[r²SCAN+D3(BJ)] ZrSe3 (Cmcm), -2% biaxial strain in the (010) plane: computed smallest direct gap = 0.593 eV
[BLYP+D3(BJ)] Mg₂SnSe₄ (I4̄2m): hole mass (harmonic mean over directions) = 0.598 m_e, shear modulus (Hill average) = 15.89 GPa, Young's modulus (Hill average) = 41.77 GPa, elastic constant C11 = 47.45 GPa, elastic constant C12 = 26.35 GPa
[r²SCAN+D3(BJ)] C₂₉H₂₃OP (Cc), pressure: 0.5 GPa: lowest optical phonon at the zone centre (negative if imaginary) = 31.90 cm⁻¹
[DFT-HSE06] CoPd2PtGe8 (C2) (remark: doubtful: it includes the strain energy of another functional's geometry): formation energy = -0.2 eV/atom
[DFT-HSE06] CdZn3Te4 (P-4m2): computed smallest direct gap = 2.103 eV
[DD-RSH-CAM] LiYO₂ (P4/nmm): reflectance at 589 nm = 7.923 %, refractive index at 589 nm = 1.784, extinction coefficient at 589 nm = 0.000, refractive index at 193 nm = 2.091, extinction coefficient at 193 nm = 0.046
[SevenNet-0 (machine-learned potential)] EuMg₂AgSi (I4mm): bulk modulus = 47 GPa
[DFT-PBEsol] WCu₄ (I4/m) (remark: without LO-TO splitting): highest zone-center phonon = 250 cm-1